{"compound": "BaTi2O5", "space_group": "C2, no. 5", "method": "PBEsol", "ΔHf [eV atom⁻¹]": -3.20}
{"compound": "ScTiZr6Cu4", "space_group": "I4mm, no. 107", "method": "SevenNet-l3i5 (machine-learned potential)", "remark": "without LO-TO splitting", "highest-frequency Γ mode without LO–TO splitting [cm⁻¹]": 204}